- monoclinic Hf3O8Sr2 in C2/m, No. 12: HSE06+BSE binding energy E_bind of the lowest momentum-direct exciton 0.929 eV, spectral position of the lowest-energy bright exciton 5.268 eV, BSE refractive index at 589 nm 1.990
- tetragonal ordered HgSn0.5Si0.5As2 in I-4, No. 82: LMBJ theoretical bandgap 0.00 eV